SrMgPt2Sn (I-4m2, tetragonal), (100) facet, film 6.5 angstroms in thickness by r²SCAN → density of states N(E) averaged over approximately EF ± 0.2 eV 0.491 states/eV per atom
PdGa3 (Cmcm) by optB88-vdW → density of states N(E) averaged over approximately EF ± 0.2 eV 0.254 states/eV per atom
Sc6Sn2N (Fm-3m), (111) surface, 15.4 Å film by r²SCAN → density of states N(E) averaged over approximately EF ± 0.2 eV 1.164 states/eV per atom
Y2PtSi (Amm2) by r²SCAN → density of states N(E) averaged over approximately EF ± 0.2 eV 0.578 states/eV per atom, mean Fermi velocity ⟨vF⟩ 3.324 10⁵ m/s
BaScAu (P4/nmm), (100) surface, 7.2 Å film by BEEF-vdW → density of states N(E) averaged over approximately EF ± 0.2 eV 1.738 states/eV per atom
ordered W0.5Mo0.5Al (P4mm, tetragonal), (110) facet, film 6.8 angstroms in thickness by PBEsol → density of states N(E) averaged over approximately EF ± 0.2 eV 0.727 states/eV per atom
MoPt3Pd3 (P6_3/m, hexagonal), (0001) facet, film 4.5 angstroms in thickness by optB88-vdW → density of states N(E) averaged over approximately EF ± 0.2 eV 1.233 states/eV per atom
Sr2PtZn (P2_1/m, monoclinic), (010) facet, film 8.8 angstroms in thickness by vdW-DF2 → density of states N(E) averaged over approximately EF ± 0.2 eV 0.478 states/eV per atom
Ta3Nb4Rh, slab model of the (110) surface, ca. 9 Å thick, outermost niobium exchanged for molybdenum by r²SCAN → density of states N(E) averaged over approximately EF ± 0.2 eV 0.972 states/eV per atom
D019 Fe3Ge (P6_3/mmc, hexagonal), (10-11) facet, film 9.0 angstroms in thickness by PBEsol → density of states N(E) averaged over approximately EF ± 0.2 eV 0.898 states/eV per atom, DOS spin polarization near EF -24.34 %, maximum spin magnetic moment on a single atom 2.437 μB
PdAu (Pmma, orthorhombic), (100) facet, film 7.0 angstroms in thickness by PBEsol → density of states N(E) averaged over approximately EF ± 0.2 eV 0.948 states/eV per atom
Pd8Al (I4/mmm) by HSE06 → density of states N(E) averaged over approximately EF ± 0.2 eV 0.783 states/eV per atom
CsCl-type VRu, (110) facet, film 16.8 angstroms in thickness by r²SCAN+SOC → density of states N(E) averaged over approximately EF ± 0.2 eV 1.329 states/eV per atom
BaNiSnGe2 (I4mm, tetragonal), (100) facet, film 4.6 angstroms in thickness by HSE06 → density of states N(E) averaged over approximately EF ± 0.2 eV 0.464 states/eV per atom
SrIrZn2 (R-3m, rhombohedral) by PBEsol → density of states N(E) averaged over approximately EF ± 0.2 eV 0.564 states/eV per atom, mean Fermi velocity ⟨vF⟩ 4.304 10⁵ m/s
Ta4SnC2P, (11-20) film, about 8 Å thick (on the ordered crystal's own axes) by PBEsol → density of states N(E) averaged over approximately EF ± 0.2 eV 0.594 states/eV per atom
Zr2ZnAl (I4/mmm), (100) surface, 10.7 Å film by LDA → density of states N(E) averaged over approximately EF ± 0.2 eV 0.996 states/eV per atom
ordered NbMoS1.5Se2.5 (Cm, monoclinic), nanosheet, 2 layers thick by LDA → density of states N(E) averaged over approximately EF ± 0.2 eV 0.380 states/eV per atom
diniobium carbide (P-3m1, trigonal), (10-10) facet, film 8.1 angstroms in thickness by LDA → density of states N(E) averaged over approximately EF ± 0.2 eV 0.901 states/eV per atom
UPdIn (P-62m), (10-10) surface, 12.4 Å film by LDA → density of states N(E) averaged over approximately EF ± 0.2 eV 2.461 states/eV per atom, DOS spin polarization near EF 73.54 %, maximum spin magnetic moment on a single atom 2.230 μB
Sc2CoSi2 (P4/mbm), (100) surface, 6.1 Å film by r²SCAN → density of states N(E) averaged over approximately EF ± 0.2 eV 0.921 states/eV per atom
Hf5CN4 (C2/m, monoclinic) by PBEsol → density of states N(E) averaged over approximately EF ± 0.2 eV 0.277 states/eV per atom, GH 176.5 GPa, aggregate Young's modulus Y (VRH) 436.3 GPa, isotropic Poisson ratio (VRH) 0.236, isotropic aggregate VP 6.090 km/s, polycrystalline transverse sound velocity 3.580 km/s
Ta3W2Mo2 (P-1) by HSE06 → density of states N(E) averaged over approximately EF ± 0.2 eV 0.530 states/eV per atom
MnFeAs (P-62m, hexagonal), (10-10) facet, film 10.7 angstroms in thickness by r²SCAN+rVV10 → density of states N(E) averaged over approximately EF ± 0.2 eV 0.404 states/eV per atom, DOS spin polarization near EF 18.71 %, maximum spin magnetic moment on a single atom 3.756 μB